Simulation summary

Crystal  Space group  System  Functional  Remark  Nearest-neighbour Ni–Si distance, charge state 0 [angstrom]  Displacement of Ni from the lattice site in charge state 0 [angstrom]
GeSi3  No. 115  Ni on the Ge site (Ni(Ge)), an ordered alloy  r2SCAN  this charge state isn't settled  2.23  0.06